First-principles data

- InMe3 adsorbed on chlorinated monoclinic HfO2(-111), with 2.3 terminal Cl and 6.9 bridging Cl per nm², coverage 0.76 per nm², intact: r2SCAN+rVV10 (remark: not checked against measurements; at best metastable, as a reacted form is lower in r2SCAN+rVV10) adsorption energy (negative if bound) -0.58 eV
- CO adsorption complex on hydroxylated wz-ZnO(10-10) (3.0 terminal OH/nm², 3.0 bridging OH/nm², 3.0 H2O/nm²), associative (non-dissociative) adsorption at 0.75 nm⁻²: r2SCAN+rVV10 (remark: not checked against measurements; at best metastable, as a reacted form is lower in r2SCAN+rVV10) adsorption energy (negative if bound) -0.23 eV
- H2 on clean CoSi2(111) with a Si-Co-Si trilayer termination, associative (non-dissociative) adsorption at 0.91 nm⁻²: rev-vdW-DF2 (remark: not checked against measurements; at best metastable, as a reacted form is lower in r2SCAN+rVV10) adsorption energy (negative if bound) -0.05 eV
- CHCCHCCHCHO_ads on ruthenium (0001): optB88-vdW//rev-vdW-DF2 (remark: the same calculation in rev-vdW-DF2 missed its lab check) adsorption energy (negative if bound) -5.99 eV, formation energy (against CH4(g), H2O(g) and H2(g)) 5.45 eV
- SiH2(NEt2)2 adsorbed on β-Si3N4(0001) with 6.0 OH and 6.0 NH per nm², associative (non-dissociative) adsorption at 0.67 nm⁻²: rev-vdW-DF2//r2SCAN+rVV10 (remark: not checked against measurements; the surface is metastable, as it has a lower form) adsorption energy (negative if bound) -0.81 eV
- AlMe3 adsorbed on fluorinated α-Al2O3(0001), with 5.1 terminal F and 5.1 bridging F per nm², associative (non-dissociative) adsorption at 0.73 nm⁻²: ωB97M-V//r2SCAN+rVV10 (remark: not checked against measurements; partly dissociated, with a bond stretched by over 18%; counts from the monomer, though the vapour can be largely dimers; at best metastable, as a reacted form is lower in r2SCAN+rVV10) adsorption energy (negative if bound) -1.69 eV
- Al(CH3)2F_ads on rhodium (211): optB88-vdW//rev-vdW-DF2 (remark: the same calculation in rev-vdW-DF2 missed its lab check; some starts fell apart, so it may be short-lived) adsorption energy (negative if bound) -2.28 eV, formation energy (against Al(s), CH4(g), HF(g) and H2(g)) -2.62 eV
- SiClI3 adsorbed on Si-terminated ZrSi2(021) (axes c < a < b): optB88-vdW//rev-vdW-DF2 (remark: the same calculation in rev-vdW-DF2 missed its lab check; some starts fell apart, so it may be short-lived) adsorption energy (negative if bound) -0.94 eV, formation energy (against HCl(g), SiH4(g), HI(g) and H2(g)) -3.77 eV